Computed values

| formula | symmetry | system | method | remark | result |
|---|---|---|---|---|---|
| Cu2MoS4 | P-42m | electrons | r²SCAN with spin–orbit coupling | The undoped crystal's own electrons and holes change the coefficient by 10 μV/K or more up to 10¹⁸ per cm³ at 900 K, and the second set's often at heavier doping and lower temperature too. Those values hang on the gap, and on giving electrons and holes the same relaxation time. r2SCAN usually makes a gap too narrow. HSE06 gives these bands a gap of 1.82 eV | Seebeck coefficient α for a doping density of 1e+18/cm³ at 900 K -553 μV/K; Seebeck coefficient α for a doping density of 1e+19/cm³ at 900 K -565 μV/K; Seebeck coefficient α for a doping density of 1e+20/cm³ at 900 K -371 μV/K; Seebeck coefficient α for a doping density of 1e+21/cm³ at 900 K -183 μV/K |
| Zn₂SnSiP₄ | I-4 | valence-band holes | HSE06 with spin–orbit coupling | - | Seebeck coefficient α for a doping density of 1e+18/cm³ at 900 K 702 μV/K; Seebeck coefficient α for a doping density of 1e+19/cm³ at 900 K 504 μV/K; Seebeck coefficient α for a doping density of 1e+20/cm³ at 900 K 309 μV/K; Seebeck coefficient α for a doping density of 1e+21/cm³ at 900 K 134 μV/K |
| YO(OH) | P21/m | holes | r²SCAN with spin–orbit coupling | - | Seebeck coefficient α for a doping density of 1e+18/cm³ at 900 K 755 μV/K; Seebeck coefficient α for a doping density of 1e+19/cm³ at 900 K 557 μV/K; Seebeck coefficient α for a doping density of 1e+20/cm³ at 900 K 361 μV/K; Seebeck coefficient α for a doping density of 1e+21/cm³ at 900 K 182 μV/K |
| Hg₄Se₃S | Pmn2₁ | valence-band holes | r²SCAN with spin–orbit coupling | The undoped crystal's own electrons and holes change the coefficient by 10 μV/K or more up to 10¹⁹ per cm³ at 300 K, up to 10²⁰ at 600 K and up to 10²⁰ at 900 K, and the second set's often at heavier doping and lower temperature too. Those values, of which some even have their sign reversed, hang on the gap, and on giving electrons and holes the same relaxation time. r2SCAN usually makes a gap too narrow. HSE06 gives these bands a gap of 0.01 eV | Seebeck coefficient α for a doping density of 1e+18/cm³ at 900 K -61 μV/K; Seebeck coefficient α for a doping density of 1e+19/cm³ at 900 K -41 μV/K; Seebeck coefficient α for a doping density of 1e+20/cm³ at 900 K 144 μV/K; Seebeck coefficient α for a doping density of 1e+21/cm³ at 900 K 118 μV/K |
| hexagonal gallium(III) sulfide | P6₁ | valence-band holes | HSE06 with spin–orbit coupling | - | Seebeck coefficient α for a doping density of 1e+18/cm³ at 900 K 726 μV/K; Seebeck coefficient α for a doping density of 1e+19/cm³ at 900 K 528 μV/K; Seebeck coefficient α for a doping density of 1e+20/cm³ at 900 K 330 μV/K; Seebeck coefficient α for a doping density of 1e+21/cm³ at 900 K 133 μV/K |
| AgMg₂GaTe₄ | I-42m | valence-band holes | HSE06 with spin–orbit coupling | - | Seebeck coefficient α for a doping density of 1e+18/cm³ at 900 K 656 μV/K; Seebeck coefficient α for a doping density of 1e+19/cm³ at 900 K 459 μV/K; Seebeck coefficient α for a doping density of 1e+20/cm³ at 900 K 267 μV/K; Seebeck coefficient α for a doping density of 1e+21/cm³ at 900 K 105 μV/K |
| BaW₂TeO₉ | P2₁ | n-type carriers | r²SCAN with spin–orbit coupling | - | Seebeck coefficient α for a doping density of 1e+18/cm³ at 900 K -804 μV/K; Seebeck coefficient α for a doping density of 1e+19/cm³ at 900 K -606 μV/K; Seebeck coefficient α for a doping density of 1e+20/cm³ at 900 K -407 μV/K; Seebeck coefficient α for a doping density of 1e+21/cm³ at 900 K -205 μV/K |
| BaTeS₃ | Pnma | valence-band holes | HSE06 with spin–orbit coupling | - | Seebeck coefficient α for a doping density of 1e+18/cm³ at 900 K 754 μV/K; Seebeck coefficient α for a doping density of 1e+19/cm³ at 900 K 556 μV/K; Seebeck coefficient α for a doping density of 1e+20/cm³ at 900 K 359 μV/K; Seebeck coefficient α for a doping density of 1e+21/cm³ at 900 K 169 μV/K |
| BaTiO3 | C2221 | holes | r²SCAN with spin–orbit coupling | - | Seebeck coefficient α for a doping density of 1e+18/cm³ at 900 K 806 μV/K; Seebeck coefficient α for a doping density of 1e+19/cm³ at 900 K 608 μV/K; Seebeck coefficient α for a doping density of 1e+20/cm³ at 900 K 411 μV/K; Seebeck coefficient α for a doping density of 1e+21/cm³ at 900 K 226 μV/K |
| Sr₃Ca₂Si₂N₆ | C2/c | valence-band holes | HSE06 with spin–orbit coupling | - | Seebeck coefficient α for a doping density of 1e+18/cm³ at 900 K 712 μV/K; Seebeck coefficient α for a doping density of 1e+19/cm³ at 900 K 514 μV/K; Seebeck coefficient α for a doping density of 1e+20/cm³ at 900 K 318 μV/K; Seebeck coefficient α for a doping density of 1e+21/cm³ at 900 K 138 μV/K |
| Ba6Hf5S16 | I4/mmm | electrons | r²SCAN with spin–orbit coupling | The undoped crystal's own electrons and holes change the coefficient by 10 μV/K or more up to 10¹⁸ per cm³ at 900 K, and the second set's often at heavier doping and lower temperature too. Those values hang on the gap, and on giving electrons and holes the same relaxation time. r2SCAN usually makes a gap too narrow. HSE06 gives these bands a gap of 1.32 eV | Seebeck coefficient α for a doping density of 1e+18/cm³ at 900 K -440 μV/K; Seebeck coefficient α for a doping density of 1e+19/cm³ at 900 K -326 μV/K; Seebeck coefficient α for a doping density of 1e+20/cm³ at 900 K -151 μV/K |
| Ag₂W₂O₇ (silver ditungstate) | P-1 | n-type carriers | r²SCAN with spin–orbit coupling | - | Seebeck coefficient α for a doping density of 1e+18/cm³ at 900 K -732 μV/K; Seebeck coefficient α for a doping density of 1e+19/cm³ at 900 K -534 μV/K; Seebeck coefficient α for a doping density of 1e+20/cm³ at 900 K -336 μV/K; Seebeck coefficient α for a doping density of 1e+21/cm³ at 900 K -136 μV/K |
| Cu6TaNbS8 | P-4m2 | holes | HSE06 with spin–orbit coupling | - | Seebeck coefficient α for a doping density of 1e+18/cm³ at 900 K 741 μV/K; Seebeck coefficient α for a doping density of 1e+19/cm³ at 900 K 543 μV/K; Seebeck coefficient α for a doping density of 1e+20/cm³ at 900 K 346 μV/K; Seebeck coefficient α for a doping density of 1e+21/cm³ at 900 K 158 μV/K |
| La₂CuS₄ | P2₁/c | n-type carriers | r²SCAN with spin–orbit coupling | - | Seebeck coefficient α for a doping density of 1e+18/cm³ at 900 K -764 μV/K; Seebeck coefficient α for a doping density of 1e+19/cm³ at 900 K -566 μV/K; Seebeck coefficient α for a doping density of 1e+20/cm³ at 900 K -367 μV/K; Seebeck coefficient α for a doping density of 1e+21/cm³ at 900 K -166 μV/K |
| Ag₃VSeS₃ | R3m | valence-band holes | r²SCAN with spin–orbit coupling | The undoped crystal's own electrons and holes change the coefficient by 10 μV/K or more up to 10¹⁸ per cm³ at 600 K and up to 10¹⁹ at 900 K, and the second set's often at heavier doping and lower temperature too. Those values hang on the gap, and on giving electrons and holes the same relaxation time. r2SCAN usually makes a gap too narrow. HSE06 gives these bands a gap of 1.67 eV | Seebeck coefficient α for a doping density of 1e+18/cm³ at 900 K 453 μV/K; Seebeck coefficient α for a doping density of 1e+19/cm³ at 900 K 481 μV/K; Seebeck coefficient α for a doping density of 1e+20/cm³ at 900 K 334 μV/K; Seebeck coefficient α for a doping density of 1e+21/cm³ at 900 K 150 μV/K |
| Ag₂MgSiSe₄ | I-42m | n-type carriers | HSE06 with spin–orbit coupling | - | Seebeck coefficient α for a doping density of 1e+18/cm³ at 900 K -421 μV/K; Seebeck coefficient α for a doping density of 1e+19/cm³ at 900 K -230 μV/K; Seebeck coefficient α for a doping density of 1e+20/cm³ at 900 K -85 μV/K |
| elpasolite Cs₂NaErCl₆ | - | n-type carriers | HSE06 | - | Seebeck coefficient α for a doping density of 1e+18/cm³ at 900 K -785 μV/K; Seebeck coefficient α for a doping density of 1e+19/cm³ at 900 K -586 μV/K; Seebeck coefficient α for a doping density of 1e+20/cm³ at 900 K -389 μV/K; Seebeck coefficient α for a doping density of 1e+21/cm³ at 900 K -198 μV/K |
| MgCuP | Pnma | n-type carriers | r²SCAN with spin–orbit coupling | The undoped crystal's own electrons and holes change the coefficient by 10 μV/K or more up to 10¹⁸ per cm³ at 300 K, up to 10¹⁹ at 600 K and up to 10²⁰ at 900 K, and the second set's often at heavier doping and lower temperature too. Those values hang on the gap, and on giving electrons and holes the same relaxation time. r2SCAN usually makes a gap too narrow. HSE06 gives these bands a gap of 0.50 eV | Seebeck coefficient α for a doping density of 1e+18/cm³ at 900 K -16 μV/K; Seebeck coefficient α for a doping density of 1e+19/cm³ at 900 K -66 μV/K; Seebeck coefficient α for a doping density of 1e+20/cm³ at 900 K -163 μV/K |
| rhombohedral BiAlO3 | R3c | electrons | r²SCAN with spin–orbit coupling | - | Seebeck coefficient α for a doping density of 1e+18/cm³ at 900 K -639 μV/K; Seebeck coefficient α for a doping density of 1e+19/cm³ at 900 K -441 μV/K; Seebeck coefficient α for a doping density of 1e+20/cm³ at 900 K -248 μV/K; Seebeck coefficient α for a doping density of 1e+21/cm³ at 900 K -92 μV/K |
| Ag2CdSnSe3S | Cm | electrons | HSE06 with spin–orbit coupling | - | Seebeck coefficient α for a doping density of 1e+18/cm³ at 900 K -363 μV/K; Seebeck coefficient α for a doping density of 1e+19/cm³ at 900 K -189 μV/K; Seebeck coefficient α for a doping density of 1e+20/cm³ at 900 K -70 μV/K |
| CdAlCl4 | P-1 | holes | HSE06 with spin–orbit coupling | The holes are so heavy that they may hop rather than move in bands, which the calculation assumes | Seebeck coefficient α for a doping density of 1e+18/cm³ at 900 K 788 μV/K; Seebeck coefficient α for a doping density of 1e+19/cm³ at 900 K 590 μV/K; Seebeck coefficient α for a doping density of 1e+20/cm³ at 900 K 391 μV/K; Seebeck coefficient α for a doping density of 1e+21/cm³ at 900 K 184 μV/K |
| CaAgScF₆ | P4₂nm | valence-band holes | HSE06 with spin–orbit coupling | The holes are so heavy that they may hop rather than move in bands, which the calculation assumes | Seebeck coefficient α for a doping density of 1e+18/cm³ at 900 K 830 μV/K; Seebeck coefficient α for a doping density of 1e+19/cm³ at 900 K 631 μV/K; Seebeck coefficient α for a doping density of 1e+20/cm³ at 900 K 432 μV/K; Seebeck coefficient α for a doping density of 1e+21/cm³ at 900 K 229 μV/K |
| SrZrV₂O₈ | P-3m1 | n-type carriers | r²SCAN with spin–orbit coupling | - | Seebeck coefficient α for a doping density of 1e+18/cm³ at 900 K -756 μV/K; Seebeck coefficient α for a doping density of 1e+19/cm³ at 900 K -558 μV/K; Seebeck coefficient α for a doping density of 1e+20/cm³ at 900 K -361 μV/K; Seebeck coefficient α for a doping density of 1e+21/cm³ at 900 K -174 μV/K |
| BaPt4As6 | C2/c | holes | HSE06 with spin–orbit coupling | - | Seebeck coefficient α for a doping density of 1e+18/cm³ at 900 K 89 μV/K; Seebeck coefficient α for a doping density of 1e+19/cm³ at 900 K 417 μV/K; Seebeck coefficient α for a doping density of 1e+20/cm³ at 900 K 260 μV/K; Seebeck coefficient α for a doping density of 1e+21/cm³ at 900 K 95 μV/K |